DFT results

HSE06 on r2SCAN geometries gives a Zn atom (neighbours O at 1.90, 2.00, 2.02 and 2.11 Å; H at 1.78 Å; nearest metal Ga at 2.83 Å; 1.78 Å from the defect) at interstitial H (charge 0; as H on metal; nearest metals Zn at 1.8 Å, Zn at 1.8 Å, Zn at 2.5 Å, Zn at 2.6 Å and Ga at 2.8 Å) in low-density amorphous structure of InGaZnO4 at 5.53 grams per cubic centimetre (remark: a learned potential made the glass; the structure isn't a minimum in HSE06; the isotropic part lacks core polarization; this form is never the stable one in HSE06) an isotropic value of the ⁶⁷Zn hyperfine A tensor of -59.2 MHz, a principal value of A(⁶⁷Zn) with the smallest magnitude of -41.8 MHz, a ⁶⁷Zn hyperfine tensor eigenvalue of second-largest magnitude of -62.7 MHz and a largest-magnitude principal value of the ⁶⁷Zn hyperfine tensor of -73.2 MHz.